Computed values

amorphous InGaZnO4, O atom (bonded to 1 In and 2 Ga; to 1 In, 2 Ga and 1 Zn without the defect; 3.87 Å from the defect) at interstitial H (charge -1; as a hydroxyl; nearest metals Zn at 2.4 Å, Ga at 2.5 Å, Ga at 2.5 Å, In at 2.7 Å and Zn at 3.2 Å)
functional: r²SCAN
remark: such values missed their lab check; a learned potential made the glass; metals trap two of the electrons, and in HSE06 such forms are almost never as stable as charge +1; includes a lasting rearrangement of the glass
NQCC C_Q for ¹⁷O: 4.16 MHz
η (EFG): 0.48